When PbMn2O6 in P-31m is calculated with HSE, the cell volume per atom is 10.5 A^3/atom.
When CaGdSb in I4/mmm is calculated with r²SCAN, the formation energy per atom is -1.02 eV atom⁻¹.
When Al8BiAs7 in F-43m is calculated with r²SCAN, the bulk modulus B0 is 70 GPa.
When Ag2CdSiTeS3 in Cm is calculated with B3LYP, the formation energy per atom is -0.50 eV atom⁻¹.